tetragonal Li2La2O2TeSe (P4mm, No. 99) | r2SCAN shifted to the HSE06 gap | refractive index at long wavelengths 2.33 | electronic permittivity 5.43 | refractive index at 589 nm 2.45 | birefringence at long wavelengths 0.064 | birefringence at 589 nm 0.078 | Abbe number 14
triclinic C20H18F8I2N4O2 (P-1, No. 2) | r2SCAN+rVV10 shifted to the HSE06 gap | refractive index at long wavelengths 1.72 | electronic permittivity 2.97 | refractive index at 589 nm 1.76 | birefringence at long wavelengths 0.342 | birefringence at 589 nm 0.387 | Abbe number 27
tetragonal Na2SrF4 (I4_1/amd, No. 141) | r2SCAN shifted to the HSE06 gap | refractive index at long wavelengths 1.39 | electronic permittivity 1.94 | refractive index at 589 nm 1.40 | birefringence at long wavelengths 0.004 | birefringence at 589 nm 0.004 | Abbe number 100
PbVO(PO4) (P-1) | r2SCAN+U shifted to the HSE06 gap | refractive index at long wavelengths 1.97 | electronic permittivity 3.86 | refractive index at 589 nm 2.01 | birefringence at long wavelengths 0.072 | birefringence at 589 nm 0.085 | Abbe number 27
trigonal Zr3BrCl7 (P3m1, No. 156) | r2SCAN+rVV10 shifted to the HSE06 gap | refractive index at long wavelengths 2.26 | electronic permittivity 5.12 | refractive index at 589 nm 2.49 | birefringence at long wavelengths 0.396 | birefringence at 589 nm 0.454 | onset of direct absorption at 1 per μm 1.64 eV
La2HfO5 (C2/c) | r2SCAN shifted to the HSE06 gap | refractive index at long wavelengths 2.01 | electronic permittivity 4.05 | refractive index at 589 nm 2.05 | birefringence at long wavelengths 0.033 | birefringence at 589 nm 0.037 | Abbe number 40
monoclinic Cs2NpO2F4 (C2/m, No. 12) | r2SCAN shifted to the HSE06 gap | refractive index at long wavelengths 1.59 | electronic permittivity 2.54 | refractive index at 589 nm 1.61 | birefringence at long wavelengths 0.144 | birefringence at 589 nm 0.149 | Abbe number 65
orthorhombic SrY2GeN4 (Cmcm, No. 63) | r2SCAN shifted to the HSE06 gap | refractive index at long wavelengths 2.42 | electronic permittivity 5.87 | refractive index at 589 nm 2.57 | birefringence at long wavelengths 0.081 | birefringence at 589 nm 0.115 | onset of direct absorption at 1 per μm 2.60 eV
monoclinic BaScSe3 (C2/m, No. 12) | r2SCAN+rVV10 shifted to the HSE06 gap | refractive index at long wavelengths 2.61 | electronic permittivity 6.82 | refractive index at 589 nm 2.94 | birefringence at long wavelengths 0.444 | birefringence at 589 nm 0.695 | onset of direct absorption at 1 per μm 2.63 eV
orthorhombic SrPb2CdF8 (Pmmm, No. 47) | r2SCAN shifted to the HSE06 gap | refractive index at long wavelengths 1.69 | electronic permittivity 2.85 | refractive index at 589 nm 1.71 | birefringence at long wavelengths 0.005 | birefringence at 589 nm 0.005 | Abbe number 43
TiNbSbO6 (P-1) | r2SCAN shifted to the HSE06 gap | refractive index at long wavelengths 2.34 | electronic permittivity 5.50 | refractive index at 589 nm 2.45 | birefringence at long wavelengths 0.095 | birefringence at 589 nm 0.124 | Abbe number 17
cubic Ba2BiTaO6 | r2SCAN shifted to the HSE06 gap | refractive index at long wavelengths 2.18 | electronic permittivity 4.74 | refractive index at 589 nm 2.25 | Abbe number 23 | onset of direct absorption at 1 per μm 3.83 eV | calculated onset above band gap 0.11 eV